Computed values

## Rb2K2Sr3CaSb4 [Fmm2]
MACE-MPA-0+D3(BJ) (machine-learned potential) results
volume: 40.1 Å³ per atom

## PtTeI₂ [P2₁/m]
r²SCAN+rVV10 results
remark: without LO-TO splitting
top optical phonon: 198 cm⁻¹

## YNiB₂ [Amm2], +2.25% uniaxial strain along [100]
HSE06 hybrid DFT results
lowest optical phonon at the zone centre (negative if imaginary): 138.6 cm⁻¹

## AgZn₂GaS₄ [I-42m]
vdW-DF3-opt2 results
mean electron mass: 0.15 electron masses